DFT results

the gas-phase oxidative addition Ni(PF3)3 + HCl → NiHCl(PF3)3; ωB97X-D3(BJ) (remark: the path may end in a higher isomer of the product); ΔS_rxn at 298 K and 1 bar -153.1 J/(mol K); ΔZPE of reaction 8.1 kJ mol⁻¹
Cu(111) (clean surface), reaction Hf(NMe2)4 → Hf(NMe2)3* + NMe2* (Hf(NMe2)4 = tetrakis(dimethylamido)hafnium) at a full inhibitor layer of 3-hexyne (bound by hexyne → C6H9* + ½ H2; 2.7 per nm²), at a gas pressure of 10 Pa, in a 1.48 nm² simulation cell; transition-state theory on optB88-vdW//r2SCAN+rVV10 (remark: not checked against measurements; an unconfirmed saddle; with estimated vibrations); lg(k/s⁻¹) for the reaction starting from the adsorbed state, 250 °C -10.7
gaseous Te(OH)2, name: dihydroxotellurium; CCSD(T)//ωB97X-D3(BJ) (remark: not checked against measurements); ionisation energy (vertical) 8.61 eV; adiabatic ionization energy (AIE) 8.38 eV; adiabatic electron affinity 0.96 eV; VDE of the anion 2.60 eV
W(110) (clean surface), reaction ZrCl4 → ZrCl3* + Cl* at a full inhibitor layer of (dimethylamino)trimethylsilane (bound by SiMe3(NMe2) → SiC5H14N* + ½ H2; 2.0 per nm²), less one molecule per cell,, 1.48 nm² supercell; rev-vdW-DF2//r2SCAN+rVV10 (remark: not checked against measurements); E_TS − E(separated reactants) -3.20 eV; activation barrier relative to the adsorbed state 0.35 eV; ΔE_rxn (separated reactants → adsorbed products) -3.21 eV